Simulation summary

CsKAgSb (space group P2₁/m), (001) plane strained biaxially by -1.2% | r2SCAN meta-GGA | minimum optical phonon frequency ω_min at the Γ point (imaginary modes negative): 40.97 cm-1
CsIF6 (space group R-3) | r2SCAN meta-GGA | minimum optical phonon frequency ω_min at the Γ point (imaginary modes negative): -76.11 cm-1 | relative permittivity εr (electronic contribution, averaged over directions): 2.336 | directionally averaged long-wavelength refractive index: 1.528 | birefringence (ne − no): 0.022